Simulation summary

In1 K1 Se2 [R-3m] by mBEEF -> formation energy from the elements -0.9 eV/atom
Fe3 Ni3 Pt2 [R3m] by PBEsol+DMFT -> long-time d-shell moment in the paramagnet (maximum over sites) 2.337 μ_B, largest unscreened (instantaneous) d-shell local moment 2.654 μ_B
GeC [P3m1], on the lattice of SiC by DFT (r2SCAN) -> electron effective mass 0.46 m₀
C$_{5}$H$_{4}$N$_{2}$O$_{2}$ [P2$_{1}$/m] by DFT (LDA) -> calculated minimum direct band gap 2.668 eV
Pu2Au2In [P4/mbm] by DFT (PBEsol) (remark: not the ground state) -> calculated band gap E$_{g}$ 0.0 eV
Fe5Pt4Ni [Pmmm] by DFT (PBEsol) -> total magnetic moment per atom 1.6 μB/atom
D1a MoNi$_{4}$, -2% biaxial strain in the (110) plane by DFT (PBEsol) -> electronic DOS in a window of about ±0.2 eV centered on the Fermi energy 0.967 states/eV per atom, elastic strain energy 11.11 meV/atom, mean in-plane normal stress in the tension-positive convention -8.077 GPa
S6 Ta2 V1 [P-31m] by MACE-MPA-0 (machine-learned potential) (remark: doubtful: it includes the strain energy of another functional's geometry) -> formation energy from the elements -1.0 eV/atom
Mo1 S6 Sr1 W1 [C2] by hybrid DFT (HSE06) -> calculated band gap E$_{g}$ 1.2 eV
In4 Se8 Sn1 [R3m], +1.5% uniaxial strain along [1-100] by DFT (r2SCAN) -> elastic strain energy 0.652 meV/atom, σ (uniaxial, tension positive) 0.513 GPa
willemite-II Si$_{3}$N$_{4}$ [I-43d], +1.5% biaxial strain in the (001) plane, other dimensions held by PBE0@PBE -> calculated band gap E$_{g}$ 6.1 eV [expt.: unstrained Si3N4 (amorphous): band gap 5.0 eV (stoichiometric)]
ordered In$_{0.8}$Ga$_{0.2}$As [I-4] by r2SCAN0 -> calculated minimum direct band gap 1.365 eV [expt.: In0.8Ga0.2As (alloy, F-43m): band gap 0.51 eV (film, 300 K, direct; epitaxial single crystal on (100) GaAs, n = 1e17-1e18 cm-3, electroreflectance)]
Cd3 Mg3 S4 Se2 [P3m1], +3% biaxial strain in the (0001) plane, other dimensions held by hybrid DFT (HSE06) -> calculated minimum direct band gap 2.270 eV, hole effective mass m$_{h}$* harmonically averaged over directions 0.544 m₀, elastic strain energy 16.33 meV/atom, mean in-plane normal stress in the tension-positive convention 3.415 GPa
Ta4 Ti1 [Fmmm] by EAM (force field) -> cell volume per atom 18 Å^3/atom
Cu5 Ta4 [I4/mmm] by DFT (r2SCAN) -> cell volume per atom 15 Å^3/atom
Ba2SrTi3O9 [Amm2], -3% biaxial strain in the (010) plane by DFT (PBEsol) -> cell volume per atom 12 Å^3/atom